Simulation summary

CdZn4SeTe4 (R3m) | DFT (PBEsol) | elastic Debye temperature: 212.8 K
As2B4PSb (Pmm2) | PET-OMat-S (machine-learned potential) | elastic Debye temperature: 628.5 K
CaYSe2 (P4/mmm) | DFT (PBEsol) | elastic Debye temperature: 335.1 K
Cd2HgMg2Te5 (R3m) | DFT (PBEsol) | elastic Debye temperature: 159.7 K
AuIRb2 (Cmcm) | DFT (PBEsol) | elastic Debye temperature: 107.7 K
AgF5K2 (P4/mmm) | DFT-LDA | elastic Debye temperature: 209.7 K
Al5P3As2 (Imm2) | GFN1-xTB (tight binding) | elastic Debye temperature: 409.3 K
Ga6NP5 (Pmm2) | PET-OMat-S (machine-learned potential) | elastic Debye temperature: 437.7 K